First-principles data

HISS gives an As dangling bond (backed by one As, one Ga and one In) near the interface of Al2O3 on As-terminated In0.5Ga0.5As(001) (1.4 Å into the In0.5Ga0.5As from interface 2, the lower As-terminated (001) face of In0.5Ga0.5As against Al2O3, total charge 0, reaction: among the atoms of As-Cl + H2O, a step that breaks As-Cl, Al-O, Al-O and O-H and forms As-O, O-H, O-Al, Al-Cl and Al-O) (remark: one path at one site in one model; a more direct path may be much lower; an end point may not be fully relaxed; more than one step, with one saddle converged; the path dips below its start; not checked against measurements) an activation energy of the forward reaction of 1.87 eV.
HISS gives a Ge dangling bond back-bonded to three Ge atoms near the Al2O3/Ge(001) interface (0.7 Å into the Ge from interface 1, the upper (001) face of Ge against Al2O3, total charge 0, reaction: Ge-H + H2O → Ge-OH + H2) (remark: one path at one site in one model; an end point may not be fully relaxed; more than one step, with one saddle converged; the path dips below its start; not checked against measurements) an activation energy of the forward reaction of 1.33 eV.
RPBE gives V_O near the interface of HfO2/SiO2 on Si0.5Ge0.5(001) pseudomorphically strained to Si (1.1 Å into the amorphous SiO2 from interface 1, the upper (001) face of Si0.5Ge0.5 against SiO2, total charge 0, reaction: Si-Si + H2O → Si-OH + H-Si) (remark: one path at one site in one model; may include a change elsewhere in the stack; not checked against measurements) an activation energy of the forward reaction of 0.93 eV, a reverse reaction barrier of 2.20 eV and a ΔE = E_final − E_initial of -1.27 eV.
DFT (r2SCAN) gives an Si2=N• dangling bond near the Si3N4/polar Al0.25Ga0.75N interfaces (2.7 Å into the amorphous Si3N4 from interface 1, the metal face, (0001), of Al0.25Ga0.75N against Si3N4, total charge +1, reaction: among the atoms of N-H + H on an anion, a step that breaks Al-H, N-H and N-H and forms H-H and N-H) (remark: one path at one site in one model; a more direct path may be much lower; not checked against measurements) an activation energy of the forward reaction of 2.30 eV and a reverse reaction barrier of 2.22 eV.